{"compound": "tetragonal MgNi2Si2", "space_group": "#139", "system": "(1 0 5) facet, no spin", "method": "DFT-r2SCAN", "E_vac − EF [eV]": 4.18}
{"compound": "PrNiSb", "space_group": "P63/mmc", "system": "(10-11) surface, no spin", "method": "DFT-r2SCAN", "E_vac − EF [eV]": 3.31}